Computed values

## Zn solute at the Σ5(310)[001] STGB in fcc Cu, 0.81 nm² per solute atom
RPBE results
remark: only its sign in r2SCAN was checked against measurements
Rice-Wang ΔW_sep per solute, most favorable free-surface site on either side of the fracture (< 0 embrittling): -0.12 eV

## B at the Mo(110)/TaN(0001) coincidence interface with N-terminated WC-type TaN, A = 1.05 nm² per solute, coincidence lattice of 15:14 surface meshes, azimuthal rotation 0.4°, TaN strained by 1.4% and -0.7%
r2SCAN results
remark: this method missed its lab check; an idealized interface, with no sites tried inside the TaN; the fracture surfaces are metastable
Rice-Wang change in work of separation per solute atom, solute on the Mo fracture surface (negative if embrittling): -0.76 eV
ΔW_sep per unit area, solute staying with the Mo slab on separation: -0.12 J m-2

## W substituting for Ir at the Σ3 (111)[1-10] symmetric tilt grain boundary in CsCl-type IrAl, one solute atom per 0.62 nm²
PBEsol results
remark: not checked against measurements; the fracture surfaces are metastable
solute-induced change in the work of separation per solute atom in the Rice-Wang model, solute staying where cleavage leaves it (negative = embrittling): 0.49 eV

## Ru substituting for Ni at the Σ9 (221)[1-10] symmetric tilt grain boundary in CsCl-type NiAl, one solute atom per 0.74 nm²
PBEsol results
remark: not checked against measurements; the cut leaves faces that lie above the crystal's plain ones
Rice-Wang ΔW_sep per solute, most favorable free-surface site on either side of the fracture (< 0 embrittling): -0.11 eV

## Si at the Mo(110)/α-quartz SiO₂(0001) coincidence interface with O-terminated SiO₂, A = 1.19 nm² per solute, coincidence lattice of 17:6 surface meshes, azimuthal rotation 4.7°, SiO₂ strained by -0.9% and -4.3%
PBEsol results
remark: the same calculation in r2SCAN missed its lab check; an idealized interface, with no sites tried inside the SiO2; the partner has distorted; the conductor would break within itself first; the fracture surfaces are metastable; the bare oxygen-rich face may have a lower form
Rice-Wang change in work of separation per solute atom, solute on the Mo fracture surface (negative if embrittling): -0.63 eV

## Ti replacing Co at the Σ11 (113)[11̄0] STGB in fluorite-structure CoSi₂, 0.94 nm² per solute atom
PBEsol results
remark: not checked against measurements; the fracture surfaces are metastable
Rice-Wang ΔW_sep per solute, most favorable free-surface site on either side of the fracture (< 0 embrittling): -0.75 eV

## Al at the Rh(111)/TiN(111) coincidence interface with N-terminated TiN, A = 1.00 nm² per solute, coincidence lattice of 16:13 surface meshes, azimuthal rotation 13.9°, TiN strained by -0.4% and -0.4%
PBEsol results
remark: the same calculation in r2SCAN missed its lab check; an idealized interface, with no sites tried inside the TiN
Rice-Wang change in cleavage work per impurity atom (negative when embrittling), impurity left on the TiN side of the cleaved interface: -0.28 eV

## Ag at the Σ17 (530)[001] symmetric tilt grain boundary in bcc Mo, one solute atom per 0.87 nm²
RPBE results
remark: only its sign in r2SCAN was checked against measurements
solute-induced change in the work of separation per solute atom in the Rice-Wang model, solute staying where cleavage leaves it (negative = embrittling): -0.69 eV

## boron at the coincidence-lattice interface between Mo(110) and bcc Ta(110), interfacial solute density of one atom per 0.63 nm², 9:8 surface cells in coincidence at 19.5°, tantalum layer strained by 1.1% and 1.1%
r2SCAN results
remark: this method missed its lab check; an idealized interface, with no sites tried inside the Ta; an atom of the conductor has entered the other material
Rice-Wang change in work of separation per solute atom, solute on the Mo fracture surface (negative if embrittling): -0.67 eV
ΔW_sep per unit area, solute staying with the Mo slab on separation: -0.17 J m-2

## S on the Ni site at the coincidence interface between NiAl(110) and Ta-terminated TaN(0001) in the WC structure, A = 1.51 nm² per solute, coincidence lattice of 13:20 surface meshes, azimuthal rotation 16.1°, TaN strained by 1.5% and -0.6%
r2SCAN results
remark: this method missed its lab check; an idealized interface, with no sites tried inside the TaN; the host has moments that may be an artifact; the conductor would break within itself first
Rice-Wang change in cleavage work per impurity atom (negative when embrittling), impurity left on the TaN side of the cleaved interface: -3.41 eV
change in ideal work of separation per unit area on solute segregation, solute remaining on the TaN surface: -0.36 J m-2

## B substituting for Si at the coincidence interface of B20 CoSi(001) with Ta-terminated WC-type TaN(0001), A = 1.54 nm² per solute, coincidence lattice of 8:21 surface meshes, azimuthal rotation 0°, TaN strained by -0.5% and -1.5%
r2SCAN results
remark: this method missed its lab check; an idealized interface, with no sites tried inside the TaN; the host has moments that may be an artifact; the interface was relaxed in a higher electronic state; the conductor would break within itself first
Rice-Wang change in cleavage work per impurity atom (negative when embrittling), impurity left on the TaN side of the cleaved interface: 2.12 eV
change in ideal work of separation per unit area on solute segregation, solute remaining on the TaN surface: 0.22 J m-2

## substitutional Cl on the Ti site at the coherent C54 TiSi₂(001)/O-terminated α-quartz SiO₂(0001) interface, 1 solute atom/0.59 nm², supercell matching 1:1 surface cells, rotation θ = 0.1°, ε(SiO₂) = -2.9%, -3.4%, with a < b < c
RPBE results
remark: the same calculation in r2SCAN missed its lab check; an idealized interface, with no sites tried inside the SiO2; the fracture surfaces are metastable; the host has moments that may be an artifact; the conductor would break within itself first; the bare oxygen-rich face may have a lower form
Rice-Wang change in cleavage work per impurity atom (negative when embrittling), impurity left on the TiSi₂ side of the cleaved interface: -2.94 eV

## S substituting for Al at the coincidence interface of Al3Sc(111) with two sheets of graphene, one solute atom per 0.87 nm², matched at 3:16 surface cells, rotated by 30°, graphene strained by 1.8% and 1.8%
rev-vdW-DF2 results
remark: the same calculation in r2SCAN missed its lab check; an idealized interface, with no sites tried inside the graphene
Rice-Wang change in cleavage work per impurity atom (negative when embrittling), impurity left on the Al₃Sc side of the cleaved interface: 0.01 eV

## RuAl (CsCl prototype), Σ5 (310)[001] symmetric tilt grain boundary, interstitial B, 0.84 nm² per solute atom
PBEsol results
remark: not checked against measurements
solute-induced change in the work of separation per solute atom in the Rice-Wang model, solute staying where cleavage leaves it (negative = embrittling): 0.12 eV

## S substituting for Ni at the Σ3 (111)[11̄0] symmetric tilt boundary in fluorite NiSi₂, 0.88 nm² per solute atom
PBEsol results
remark: not checked against measurements
Rice-Wang ΔW_sep per solute, most favorable free-surface site on either side of the fracture (< 0 embrittling): -0.87 eV

## Th at the Ir(111)/TiN(111) coincidence interface with Ti-terminated TiN, A = 1.02 nm² per solute, coincidence lattice of 16:13 surface meshes, azimuthal rotation 13.9°, TiN strained by 0.8% and 0.8%
PBEsol results
remark: the same calculation in r2SCAN missed its lab check; an idealized interface, with no sites tried inside the TiN; the conductor would break within itself first
Rice-Wang change in work of separation per solute atom, solute on the Ir fracture surface (negative if embrittling): -3.59 eV

## Si at the W(001)/TiN(001) coincidence interface, A = 0.80 nm² per solute, coincidence lattice of 8:9 surface meshes, azimuthal rotation 45°, TiN strained by -0.2% and -0.2%
r2SCAN results
remark: this method missed its lab check; an idealized interface, with no sites tried inside the TiN
Rice-Wang change in work of separation per solute atom, solute on the W fracture surface (negative if embrittling): -0.99 eV
ΔW_sep per unit area, solute staying with the W slab on separation: -0.20 J m-2

## F at the coincidence interface of Cu(111) with β-Si3N4(0001), one solute atom per 0.50 nm², matched at 9:1 surface cells, rotated by 0°, Si3N4 strained by -0.3% and -0.3%
PBEsol results
remark: the same calculation in r2SCAN missed its lab check; an idealized interface, with no sites tried inside the Si3N4; the conductor would break within itself first; the fracture surfaces are metastable; includes a transfer of charge that parted faces wouldn't have
Rice-Wang change in cleavage work per impurity atom (negative when embrittling), impurity left on the Si₃N₄ side of the cleaved interface: -1.37 eV

## interstitial F at the metastable form of the coincidence interface of Al-terminated θ-CuAl2(001) with Ta-terminated WC-type TaN(0001), one solute atom per 1.08 nm², matched at 3:15 surface cells, rotated by 15°, TaN strained by 0.1% and -3.7%
PBEsol results
remark: the same calculation in r2SCAN missed its lab check; an idealized interface, with no sites tried inside the TaN; the clean interface may be only metastable; the conductor would break within itself first; the fracture surfaces are metastable
Rice-Wang change in cleavage work per impurity atom (negative when embrittling), impurity left on the CuAl₂ side of the cleaved interface: -0.92 eV

## Zn-doped Σ7 (213̄0)[0001] symmetric tilt grain boundary of hcp Ru, 0.61 nm² per solute atom
RPBE results
remark: only its sign in r2SCAN was checked against measurements; the host has moments that may be an artifact
solute-induced change in the work of separation per solute atom in the Rice-Wang model, solute staying where cleavage leaves it (negative = embrittling): -0.51 eV

## Cu_Al substitutional defect at the coincidence-site interface of Al₃Sc(111) and TiN(111), the latter N-terminated, A = 0.87 nm² per solute, coincidence lattice of 1:4 surface meshes, azimuthal rotation 0°, TiN strained by -3.4% and -3.4%
PBEsol results
remark: the same calculation in r2SCAN missed its lab check; an idealized interface, with no sites tried inside the TiN; the conductor would break within itself first
Rice-Wang change in cleavage work per impurity atom (negative when embrittling), impurity left on the Al₃Sc side of the cleaved interface: 0.39 eV

## C at the bcc W Σ9 (114)[11̄0] symmetric tilt GB, 0.85 nm² per solute atom
r2SCAN results
remark: only its sign was checked against measurements
solute-induced change in the work of separation per solute atom in the Rice-Wang model, solute staying where cleavage leaves it (negative = embrittling): 0.31 eV
change in the Griffith work of interfacial separation due to the solute (solute left at the site where cleavage finds it): 0.06 J m-2

## H at the coincidence interface of Ru(0001) with Ti-terminated TiN(111), one solute atom per 1.01 nm², matched at 16:13 surface cells, rotated by 13.9°, TiN strained by 0.3% and 0.3%
PBEsol results
remark: the same calculation in r2SCAN missed its lab check; an idealized interface, with no sites tried inside the TiN; the conductor would break within itself first
Rice-Wang change in work of separation per solute atom, solute on the Ru fracture surface (negative if embrittling): -0.42 eV

## Cu-site S at the symmetric tilt grain boundary with (101) boundary plane and [010] tilt axis in θ-CuAl₂, 0.92 nm² per solute atom
r2SCAN results
remark: not checked against measurements; a lower structure of the clean boundary exists
solute-induced change in the work of separation per solute atom in the Rice-Wang model, solute staying where cleavage leaves it (negative = embrittling): -1.52 eV
change in the Griffith work of interfacial separation due to the solute (solute left at the site where cleavage finds it): -0.26 J m-2
E_seg^FS (substitutional in bulk CuAl₂ → as-cleaved surface site, negative = bound): -2.07 eV